Simulation summary

r²SCAN+rVV10 gives Sn2MoTe5 (space group P-1, #2) a net magnetic moment of 0.00 μB per atom. r²SCAN+U predicts that Mo2O3(OH) (space group P1) has a formation energy of -1.79 eV per atom.